Computed values

HSE06 on r2SCAN geometries predicts that an O atom (bonded to 2 In and 2 Zn at 1.87 to 2.22 Å) in melt-quenched amorphous InGaZnO₄ (quench rate 270 K/ps) (defect-free, quenched sample 3) (remark: such values missed their lab check; a learned potential made the glass) has a ¹⁷O NMR quadrupolar coupling parameter C_Q of -1.90 MHz.
RPBE gives the point defect Ni_Si in orthorhombic titanium monosilicide [#62] (remark: not checked against measurements) a formation energy above that of the most favorable Ni site, at the Ti-rich extreme where the formation energy of a native defect falls to zero of 0.00 eV, a formation energy above that of the most favorable Ni site, at the Si-rich extreme where the formation energy of a native defect falls to zero of 2.36 eV and a ΔEf relative to the most stable Ni site (midpoint chemical potentials) of 0.00 eV.